With DFT (PBEsol), we obtain for (Al + F)-doped rutile TiO₂ (8-f.u. cell, 1 Ti replaced with Al, 1 O replaced with F) (single-domain epitaxial (001) film at 0 K, biaxial strain of +2%, fixed cell, most stable of the arrangements tested, Cm phase, ideal rutile frame with a ≤ b) (remark: the same calculation in r2SCAN+rVV10 missed its lab check; the cell is polar, so this may be a frozen ferroelectric's response; undoped rutile TiO2 comes out much too soft) a ⟨εs⟩ of 158, an out-of-plane ε(0) of 250, a static εr (E ∥ a) of 112, a zero-frequency dielectric constant for E ∥ b of 112 and a static dielectric tensor component εcc of 250.